Calculated properties

With DFT (PBEsol), we obtain for CuLiS2 (Pnnm) (under biaxial strain of -4.5% in the (010) plane) a first-shell S bond distance (max.) of 2.202 angstrom and a lattice strain perpendicular to the (010) planes of 4.706 %.

With DFT (PBEsol), we obtain for CrCuK4S4 (I222) (under biaxial strain of +2% in the (001) plane) a first-shell S bond distance (max.) of 2.349 angstrom and a lattice strain perpendicular to the (001) planes of -1.842 %.